Calculated properties

dissociative attachment of an electron to an isolated Zn(C3H5) molecule to give the allyl anion and atomic zinc by PBE0-D3(BJ)//ωB97X-D3(BJ) (remark: not checked against measurements) → minimum energy thermochemically required for the reaction at 0 K -0.30 eV
dissociative electron attachment to gas-phase PbO yielding O⁻ and Pb by r2SCAN-D4//ωB97X-D3(BJ) (remark: not checked against measurements; an atom's spin-orbit lowering may be too small) → minimum energy thermochemically required for the reaction at 0 K 2.61 eV
the gas-phase dissociative ionization e⁻ + MoCl2(CO)2 → MoCl(CO)2⁺ + Cl + 2 e⁻ by B2GP-PLYP-D3(BJ)//ωB97X-D3(BJ) (remark: not checked against measurements; a ground state's spin is unsure) → minimum energy thermochemically required for the reaction at 0 K 11.94 eV
dissociative attachment process e + CCl2 → Cl⁻ + CCl in the gas phase by ωB97M-V//ωB97X-D3(BJ) (remark: not checked against measurements) → minimum energy thermochemically required for the reaction at 0 K -0.23 eV
gas-phase electron-impact dissociative ionization HSCH2CH2SH + e⁻ → HSCH2CH2S⁺ (rearranged) + H + 2e⁻, parent molecule: 1,2-ethanedithiol by ωB97M-V//ωB97X-D3(BJ) (remark: not checked against measurements) → minimum energy thermochemically required for the reaction at 0 K 10.33 eV
the gas-phase dissociative ionization e⁻ + C2F5Br → C2F5⁺ + Br + 2 e⁻, parent molecule: bromopentafluoroethane by PBE0-D3(BJ)//ωB97X-D3(BJ) → minimum energy thermochemically required for the reaction at 0 K 12.12 eV
the gas-phase dissociative ionization e⁻ + SiHCl2 → SiCl2 + H⁺ + 2 e⁻ by ωB97M-V//ωB97X-D3(BJ) (remark: not checked against measurements) → minimum energy thermochemically required for the reaction at 0 K 15.30 eV
the gas-phase dissociative ionization e⁻ + CoH(chd) → Co(chd) + H⁺ + 2 e⁻, chd: 1,3-cyclohexadiene by PBE0-D3(BJ)//ωB97X-D3(BJ) (remark: not checked against measurements; a ground state's spin is unsure) → minimum energy thermochemically required for the reaction at 0 K 16.65 eV
ion-pair production in the gas phase (e + B(NH2)3 → B(NH2)2⁺ + NH2⁻ + e) by ωB97M-V//ωB97X-D3(BJ) (remark: not checked against measurements) → minimum energy thermochemically required for the reaction at 0 K 10.40 eV
gas-phase ion-pair formation e⁻ + ReO(OMe) → Re(OMe)⁺ + O⁻ + e⁻ by B2GP-PLYP-D3(BJ)//ωB97X-D3(BJ) (remark: not checked against measurements) → minimum energy thermochemically required for the reaction at 0 K 13.14 eV
gas-phase dissociative ionization e⁻ + Al(OMe)3 → Al(OMe)2⁺ + OCH3 + 2 e⁻ by r2SCAN-D4//ωB97X-D3(BJ) (remark: not checked against measurements) → minimum energy thermochemically required for the reaction at 0 K 11.56 eV
dissociative electron attachment to gas-phase SbHBr2 yielding SbBr2⁻ + H by ωB97M-V//ωB97X-D3(BJ) (remark: not checked against measurements; a ground state's spin is unsure) → minimum energy thermochemically required for the reaction at 0 K 0.59 eV
gas-phase ion-pair formation e⁻ + α-terpinene → C9H13⁺ (SMILES C[CH]C1=CC=C(C)CC1) + CH3⁻ + e⁻, parent molecule: 1-isopropyl-4-methyl-1,3-cyclohexadiene by r2SCAN-D4//ωB97X-D3(BJ) (remark: not checked against measurements) → minimum energy thermochemically required for the reaction at 0 K 8.78 eV
the gas-phase dissociative electron attachment e⁻ + HOI → IO⁻ + H by PBE0-D3(BJ)//ωB97X-D3(BJ) (remark: not checked against measurements) → minimum energy thermochemically required for the reaction at 0 K 1.75 eV
the gas-phase dissociative electron attachment e⁻ + HfCl3Br → HfCl3⁻ + Br by r2SCAN-D4//ωB97X-D3(BJ) (remark: not checked against measurements) → minimum energy thermochemically required for the reaction at 0 K 3.47 eV
gas-phase electron-impact dissociative ionization e + SiHFBr2 → SiHBr2⁺ + F + 2e by B2GP-PLYP-D3(BJ)//ωB97X-D3(BJ) (remark: not checked against measurements) → minimum energy thermochemically required for the reaction at 0 K 14.02 eV